Simulation summary

Within rev-vdW-DF2, MoOCl3 on the (321) surface of molybdenum (remark: some starts fell apart, so it may be short-lived) is found to have a minimum Mo-Mo bond length between adsorbate and surface of 2.60 Å, a nearest surface Mo distance from adsorbate Cl of 2.52 Å, a nearest surface Mo distance from adsorbate O of 1.97 Å, a longest Mo-Cl bond length in the adsorbate of 2.65 Å and a Mo–O bond distance in the adsorbate of 2.05 Å.